DFT results

- AlAuO2 in R-3m, no. 166: HSE06 computed minimum direct band gap 2.71 eV, computed E_g (with SOC) 1.67 eV
- Zr3O2 in R-3c, no. 167, (11-23) surface plane: r2SCAN specific surface energy 1.66 J m⁻²
- Ta4LaCa3C2N6 in R-3m, no. 166: r2SCAN avg. imaginary dielectric constant from band-to-band transitions (800–2500 nm) 12.1, ⟨σ_abs⟩/V over the 700–1350 nm band for a small sphere in H₂O 11.5 μm² per μm³, ⟨σ_abs⟩/V over the 400–700 nm band for a small sphere in H₂O 21.3 μm² per μm³
- Ruddlesden-Popper Al2La2SrO7: HSE06 computed minimum direct band gap 4.73 eV, computed E_g (with SOC) 4.49 eV, calculated density 6.14 g cm⁻³, E_compound − E_competing phases 8 meV per atom
- YCa4N3 in R-3m, no. 166: r2SCAN average volume per atom 21.4 Å^3/atom
- GaCdHg2CuTe5 in C2221, no. 20: r2SCAN+rVV10 net magnetization 0.00 μ_B/atom
- V5TaC4 in C2/m, no. 12: r2SCAN spectral width of the hyperbolic region 0.00 eV, C* value in CIELAB colour space 4, color coordinate L* 78, CIELAB a* -2, b* 3, minimum plasma frequency over polarization directions 2.22 eV
- Cu3LaSr2O7 in Pmmm, no. 47, (001) surface plane: r2SCAN specific surface energy 0.86 J m⁻²
- Ti(NH3)2(CH4)F4·H2O in P1, no. 1, (101) surface plane: r2SCAN+rVV10 specific surface energy 0.18 J m⁻²
- Ti4Si2N7 in P-3m1, no. 164: r2SCAN, from the optical spectrum plasma frequency of the conduction electrons 4.04 eV
- MnF2 in Pa-3, temperature: 300: Boltzmann equation in r2SCAN (remark: without scattering by spins) orientationally averaged κ_lat at 300 K from r2SCAN 3.4 W m-1 K-1, worst-direction phonon thermal conductivity k_ph at 300 K (Boltzmann transport, r2SCAN) 3.44 W m-1 K-1, max-to-min anisotropy ratio of the phonon thermal conductivity at 300 K from r²SCAN BTE calculations 1.00; vs experiment: MnF2 (P42/mnm): thermal conductivity 7.7 W/(m K) (single crystal, along a, 300 K)
- AlZnAsSe in Pmm2, no. 25: r2SCAN+rVV10 calculated density 4.52 g cm⁻³, E_coh 3.48 eV/atom